Calculated properties

| Formula | Case | Method | Remark | Result |
|---|---|---|---|---|
| Si(100)-(2×1), with one NH2 and one H on each dimer, and every NH2 on the same side of the row | reaction NH2* + aniline → NHPh* + NH3 (surface group's replacement), 1.18 nm² cell | transition-state theory on r2SCAN+rVV10 | not checked against measurements | log10 of the first-order rate constant in s⁻¹ for barrier crossing from the adsorbed state at 100 °C -5.8; log10 of the first-order rate constant in s⁻¹ for barrier crossing from the adsorbed state at 200 °C -2.0; log10 of the first-order rate constant in s⁻¹ for barrier crossing from the adsorbed state at 300 °C 0.4; log10 of the first-order rate constant in s⁻¹ for barrier crossing from the adsorbed state at 400 °C 2.1 |
| H-covered Si(110) | reaction H* + H* → H2(g) (recombinative desorption) at two bonded surface atoms (Ge-H and Ge-H), 1.25 nm² cell | transition-state theory on HSE06-D3(BJ)//r2SCAN+rVV10 | r2SCAN+rVV10 missed its lab check on barriers; a higher saddle may lie on the way; other bonds change too; the surface rearranged as it relaxed | base-10 logarithm of the barrier-crossing rate constant in s⁻¹ at 400 °C -4.5; base-10 logarithm of the barrier-crossing rate constant in s⁻¹ at 600 °C -0.3; base-10 logarithm of the barrier-crossing rate constant in s⁻¹ at 800 °C 2.4; base-10 logarithm of the barrier-crossing rate constant in s⁻¹ at 1000 °C 4.2 |
| amorphous SiO2 surface bearing 1.4 free OH groups per square nanometer | etch step (*O)3SiF + HF(g) + HF(g) → (*O)2SiF2 + *OH + HF(g) (HF breaking the Si-O back bond, with a second HF as the proton's relay), at the Si atom initially bonded to one F (1.58 Å) and three O (1.62, 1.64, 1.66 Å), 1.66 Å bond cleaved, 1.45 nm² surface cell | transition-state theory on r2SCAN+rVV10 | this method missed its lab check on barriers; a lower adsorbed state, with the proton already passed, may exist; one patch of a glass that a learned potential made; one site of one small amorphous model; the surface is metastable, as it has a lower form | base-10 logarithm of the first-order rate constant in s⁻¹ for reaction of the adsorbed reactant at 25 °C -2.1; base-10 logarithm of the first-order rate constant in s⁻¹ for reaction of the adsorbed reactant at 250 °C 4.3; base-10 logarithm of the first-order rate constant in s⁻¹ for reaction of the adsorbed reactant at 600 °C 7.6 |
| hydroxyl-covered α-Al2O3(0001) surface bearing 15.3 bridging OH groups nm⁻² | reaction O-H* + ZrCp(NMe2)3 → O-Zr(C5H5)(NMe2)2* + HNMe2 (first ligand exchange), 1.37 nm² surface cell | transition-state theory on HSE06-D3(BJ)//r2SCAN+rVV10 | r2SCAN+rVV10 missed its lab check on barriers | log₁₀ of the first-order rate constant for reaction from the adsorbed state, in s⁻¹, at 100 °C -1.8; log₁₀ of the first-order rate constant for reaction from the adsorbed state, in s⁻¹, at 200 °C 1.3; log₁₀ of the first-order rate constant for reaction from the adsorbed state, in s⁻¹, at 300 °C 3.3; log₁₀ of the first-order rate constant for reaction from the adsorbed state, in s⁻¹, at 400 °C 4.8 |